Simulation summary

formula & space group & lab value & functional & shear modulus G [GPa] & elastic modulus (E) [GPa] & Poisson's ratio σ & density [g cm⁻³] & bulk modulus B [GPa] & universal elastic anisotropy index \\
\hline
In2 Mo1 Pt9 & P4/mmm & - & r2SCAN & 81.2 & 218 & 0.34 & 18.1 & 233 & 0.27 \\
La1 Mn3 O12 Ti4 & Im$\bar{3}$ & - & r2SCAN+U & 103 & 265 & 0.29 & 5.22 & 208 & 0.06 \\
Pt4 Tm3 & R$\bar{3}$ & - & r2SCAN & 34.4 & 94.9 & 0.38 & 15.7 & 132 & 0.42 \\
SnNbMoO6 & P42nm & - & r2SCAN+U & 88.4 & 233 & 0.32 & 6.17 & 212 & 2.2 \\
Ca3MoN3 & P63/m & - & r2SCAN & 27.5 & 69.8 & 0.27 & 3.48 & 49.5 & 1.8 \\
Ag3 Mg1 Y2 & P$\bar{3}$m1 & - & r2SCAN & 21.2 & 57.9 & 0.36 & 6.58 & 70.0 & 0.15 \\
Pt3ZnAl2 & P4/mmm & - & r2SCAN & 58.3 & 159 & 0.37 & 13.6 & 200 & 0.55 \\
Mn3 O8 Zn2 & C2/m & Mn3 O8 Zn2 (ordered spinel): density 5.06 g/cm³ (X-ray density) & r2SCAN+U & 54.1 & 146 & 0.35 & 5.29 & 161 & 5.1 \\
Zr3CrAl3Ge2 & P-62m & - & r2SCAN & 70.3 & 177 & 0.26 & 5.83 & 123 & 0.21 \\
Mn4 Mo1 W1 & F$\bar{4}$3m & - & r2SCAN & 95.7 & 231 & 0.21 & 10.2 & 131 & 0.00 \\
RhPd2 & I4/mmm & - & r2SCAN & 89.1 & 233 & 0.31 & 11.9 & 200 & 0.52 \\
ScCoPdGa & F-43m & - & r2SCAN & 60.8 & 158 & 0.30 & 7.82 & 133 & 0.49 \\
Hf2Si & P63/mmc & Hf2Si (Al2Cu type, I4/mcm): density 11.49 g/cm³ & r2SCAN & 72.0 & 184 & 0.28 & 11.7 & 139 & 0.20 \\
Ag1 Cu1 Hf2 & P4mm & - & r2SCAN & 55.5 & 146 & 0.31 & 12.2 & 131 & 0.67 \\
Ba1 Ir1 Zn3 & Pm$\bar{3}$m & - & r2SCAN & 27.3 & 73.2 & 0.34 & 7.56 & 76.4 & 6.9 \\
Ca3 Se4 Sn1 & P4/mmm & - & r2SCAN+rVV10 & 33.6 & 83.5 & 0.24 & 4.40 & 54.3 & 0.88 \\